Simulation summary

At the r2SCAN level, Au4In4BiSb (#164) (superlattice, 1/1 stacking) shows an energy of formation of -0.14 eV per atom.

According to PBEsol, rocksalt potassium bromide has a static permittivity of 5.3. Experimentally, KBr (Fm-3m) has a static permittivity of 4.8.

At the BLYP level, FeCoRuGe (#156) (superlattice, 3/3 stacking) (remark: doubtful: it includes the strain energy of another functional's geometry) shows an energy of formation of 0.03 eV per atom.

At the vdW-DF-cx level, YRhIn2 (#63) (remark: doubtful: it includes the strain energy of another functional's geometry) shows an energy of formation of -0.62 eV per atom.

At the PBEsol level, AgAuCu2Co2Sn2 (#47) (superlattice, 2/2 stacking) shows an energy of formation of 0.08 eV per atom.

According to LAK, Na2TiAlTe4 (#164) (superlattice, 1/1 stacking) has a density of states within about 0.4 eV of the Fermi level of 0.266 states/eV per atom, a spin polarisation near the Fermi level of 88.49 % and a largest spin moment on one atom of 0.924 μB.

According to HSE06, MoWRhCo (Pmmm) (1 + 1 superlattice) has a calculated band gap of 0.00 eV.

At the OFR2 level, VPdIr2Pt2 (#8) (superlattice, 2/2 stacking) (remark: doubtful: it includes the strain energy of another functional's geometry) shows an energy of formation of -0.22 eV per atom.